We ran transition-state theory on RPBE//r2SCAN+rVV10 on the reaction O-H* + O-InMe2* → (O)2InMe* + CH4 (later ligand exchange; following O-H* + InMe3 → O-InMe2* + CH4; the grafted In is bonded to one O and one OH of the surface) on hydroxylated monoclinic HfO2 (-111) with terminal and bridging OH densities of 2.3 and 2.3 nm⁻² respectively (slab area 1.31 nm² per cell) (remark: r2SCAN+rVV10 missed its lab check on barriers) and found that its log10 of the rate constant of crossing the barrier in s⁻¹ (100 °C) is -6.2, its log10 of the rate constant of crossing the barrier in s⁻¹ (200 °C) is -2.1, its log10 of the rate constant of crossing the barrier in s⁻¹ (300 °C) is 0.6 and its log10 of the rate constant of crossing the barrier in s⁻¹ (400 °C) is 2.4. When the reaction O-Si(OMe)3* + H2O → O-Si(OH)(OMe)2* + MeOH (co-reactant's ligand exchange; following O-H* + Si(OMe)4 → O-Si(OMe)3* + MeOH; the grafted Si is bonded to one O of the surface) on (101) surface of α-cristobalite SiO2 with 4.9 Q³ silanols per nm² (slab area 1.63 nm² per cell) is calculated with transition-state theory on HSE06-D3(BJ)//r2SCAN+rVV10 with a ωB97M-V cluster correction (remark: r2SCAN+rVV10 missed its lab check on barriers; a higher saddle may lie on the way), the log10 of the rate constant of crossing the barrier in s⁻¹ (from the adsorbed state, 300 °C) is -0.7 and the log10 of the rate constant of crossing the barrier in s⁻¹ (from the adsorbed state, 400 °C) is 0.9. When the etch step (*Ge)SiF3 → *GeF + SiF2(g) (SiF2 leaving) on hydrogen-terminated germanium (111) with one Ge-H bond per top-layer atom (supercell cross-section 1.25 nm²) is calculated with transition-state theory on rev-vdW-DF2//r2SCAN+rVV10 (remark: r2SCAN+rVV10 missed its lab check on barriers; the products lie above the transition state; the saddle may be that of another motion), the log10 of the rate constant of crossing the barrier in s⁻¹ (25 °C) is -26.9, the log10 of the rate constant of crossing the barrier in s⁻¹ (250 °C) is -9.2 and the log10 of the rate constant of crossing the barrier in s⁻¹ (600 °C) is 0.3. When the reaction W(CO)6 → W(CO)5* + CO* (dissociative adsorption) on uncovered Al(111) surface (periodic surface cell, 1.10 nm²) is calculated with transition-state theory on rev-vdW-DF2//r2SCAN+rVV10 (remark: r2SCAN+rVV10 missed its lab check on barriers), the log10 of the rate constant of crossing the barrier in s⁻¹ (from the adsorbed state, 300 °C) is 9.2 and the log10 of the rate constant of crossing the barrier in s⁻¹ (from the adsorbed state, 400 °C) is 9.4. We ran transition-state theory on RPBE//r2SCAN+rVV10 on the etch step *TaF3 + *F → TaF4(g) (the Ta is an adatom, and takes F from the terrace) on (110) surface of tantalum carrying 0.8 F per nm² on the terrace (1.23 nm^2 surface supercell) (remark: not checked against measurements; a higher saddle may lie on the way; its electronic state is in doubt; the products lie above the transition state) and found that its log10 of the rate constant of crossing the barrier in s⁻¹ (25 °C) is 4.4, its log10 of the rate constant of crossing the barrier in s⁻¹ (250 °C) is 7.9 and its log10 of the rate constant of crossing the barrier in s⁻¹ (600 °C) is 9.8. When the reaction N-H* + GaCl3 → N-GaCl2* + HCl (first ligand exchange) on GaN(10-10) passivated with one NH2 group per top-layer Ga and one H atom per top-layer N (slab area 0.99 nm² per cell) is calculated with transition-state theory on rev-vdW-DF2//r2SCAN+rVV10 (remark: r2SCAN+rVV10 missed its lab check on barriers; the products lie above the transition state), the log10 of the rate constant of crossing the barrier in s⁻¹ (from the adsorbed state, 100 °C) is 3.8, the log10 of the rate constant of crossing the barrier in s⁻¹ (from the adsorbed state, 200 °C) is 5.6, the log10 of the rate constant of crossing the barrier in s⁻¹ (from the adsorbed state, 300 °C) is 6.7 and the log10 of the rate constant of crossing the barrier in s⁻¹ (from the adsorbed state, 400 °C) is 7.5. We ran transition-state theory on ωB97M-V//r2SCAN+rVV10 on the reaction O-H* + Si(OEt)4 → O-Si(OEt)3* + EtOH (first ligand exchange) on hydroxylated alpha-Al2O3 (0001) surface with 15.3 bridging OH groups per square nanometre (periodic surface cell, 1.37 nm²) (remark: r2SCAN+rVV10 missed its lab check on barriers; a lower path may exist) and found that its log10 of the rate constant of crossing the barrier in s⁻¹ (from the adsorbed state, 100 °C) is 1.0, its log10 of the rate constant of crossing the barrier in s⁻¹ (from the adsorbed state, 200 °C) is 3.5, its log10 of the rate constant of crossing the barrier in s⁻¹ (from the adsorbed state, 300 °C) is 5.1 and its log10 of the rate constant of crossing the barrier in s⁻¹ (from the adsorbed state, 400 °C) is 6.3. When the ligand transfer O* + BF3 → O-BF2* + F*, which hands F to a top Ga atom (originally bonded to 3 O) on clean (010)-oriented β-Ga2O3 slab (1.37 nm^2 surface supercell) is calculated with transition-state theory on RPBE//r2SCAN+rVV10 (remark: not checked against measurements; the surface is metastable, as it has a lower form), the log10 of the rate constant of crossing the barrier in s⁻¹ (from the adsorbed state, 150 °C) is 11.6, the log10 of the rate constant of crossing the barrier in s⁻¹ (from the adsorbed state, 250 °C) is 11.9 and the log10 of the rate constant of crossing the barrier in s⁻¹ (from the adsorbed state, 350 °C) is 12.1. When the reaction Si3H8(g) + H* → SiH3* + Si2H6(g) (exchange with a surface group; the molecule's Si atom gives one of its own H atoms to the leaving group, and takes the surface's) at a surface Si atom on strained Si(001)-2x1:H (+1.5% in-plane, negative for compression) (periodic surface cell, 2.44 nm²) is calculated with transition-state theory on ωB97M-V//r2SCAN+rVV10 with a CCSD(T) cluster correction (remark: not checked against measurements), the log10 of the rate constant of crossing the barrier in s⁻¹ (from the adsorbed state, 800 °C) is 3.5 and the log10 of the rate constant of crossing the barrier in s⁻¹ (from the adsorbed state, 1000 °C) is 5.0. We ran transition-state theory on r2SCAN+rVV10 on the reaction AsH2* → AsH* + H* (decomposition of an adsorbed fragment; the group's H moves to a surface Ge atom that is two bonds from its site, and its As atom bonds to a surface Ge atom that is two bonds from its site) at the two atoms of one dimer (Ge-AsH2 and Ge-H) on Ge-terminated Si(001)-(2×1), clean apart from the reaction site, with Ge as the top atomic layer (periodic surface cell, 2.36 nm²) (remark: this method missed its lab check on barriers; a bare dimer is flat rather than buckled in some state; a spin crossing wasn't calculated; a state with two lone dangling bonds may have a lower, spin-polarized form; its electronic state is in doubt) and found that its log10 of the rate constant of crossing the barrier in s⁻¹ (400 °C) is 7.0, its log10 of the rate constant of crossing the barrier in s⁻¹ (600 °C) is 8.3, its log10 of the rate constant of crossing the barrier in s⁻¹ (800 °C) is 9.1 and its log10 of the rate constant of crossing the barrier in s⁻¹ (1000 °C) is 9.7. We ran transition-state theory on r2SCAN+rVV10 on the reaction N-H* + HfBr4 → N-HfBr3* + HBr (first ligand exchange) on β-Si3N4(0001) substrate with reactive-site densities of 6.0 NH2/nm² and 6.0 NH/nm² (periodic surface cell, 1.50 nm²) (remark: this method missed its lab check on barriers; a lower path may exist; the products lie above the transition state) and found that its log10 of the rate constant of crossing the barrier in s⁻¹ (from the adsorbed state, 400 °C) is 6.9.